DFT results

Vanadium (V, which isn't a vacancy) on Si's site in 4H-SiC (P63mc) (4H polytype, charge 0, spin 1/2, on the quasi-cubic site of Si, about Cs symmetry, nucleus: C with 3 Si at 1.87 to 1.88 Å and 1 V at 1.99 Å, 1.99 Å from the atom with the most spin) was studied in r²SCAN on HSE06 geometries (remark: in a test radical the isotropic part was over 25% off the all-electron value), where its ¹³C Fermi contact term a equals -16.5 MHz and its dipolar ¹³C hyperfine coupling constant T (A∥ = a$_{iso}$ + 2T) equals -1.15 MHz.
Within DFT-HSE06, a Sn-vacancy complex in diamond (carbon) (charge +1, spin 1/2, about C2h symmetry, nucleus: C with 4 C at 1.51 to 1.56 Å, 1.51 Å from the atom with the most spin, mean of 4 alike) is found to have a ¹³C Fermi contact term a of -9.05 MHz, a dipolar ¹³C hyperfine coupling constant T (A∥ = a$_{iso}$ + 2T) of 1.51 MHz, a Voronoi spin population of the atom of 0.003 electrons and a s-orbital spin population in the atom's PAW sphere of -0.001 electrons.